Simulation summary

With PBEsol, we obtain for Fe2Pd7 (Fmmm, orthorhombic) (magnetic moments reversed on every other (010) plane) a magnetization M of 0.0 μB per atom.